Simulation summary

When Bi1 In1 O8 V2 [I-4m2] is calculated with r2SCAN+D3(BJ)-ATM (remark: doubtful: the cell and its end members may not have kept one structure), the alloy formation enthalpy from the I41/amd parent compounds BiVO4 and InVO4 is 28.54 meV atom⁻¹.